Computed values

TASK on r2SCAN geometries run on Si3Ge (P-4m2) doped with bismuth to 3.8×10²⁰ cm⁻³ (1.04% of the silicon sites), ordered alloy, charge-neutral dopants repeated periodically, Si_2Ge_2-coordinated site, cell at the pristine-host r2SCAN lattice, site symmetry mm2 (C2v), spin-orbit omitted (remark: not checked against measurements; another form is close in energy, and other methods may prefer it) finished: energy of the electron valley a fraction 0.33 from Γ toward Z, referenced to the CBM, undoped host = 0.254 eV, Δ energy of the conduction valley 0.33 of the way from Γ to Z above the CBM, doped vs. undoped = -0.013 eV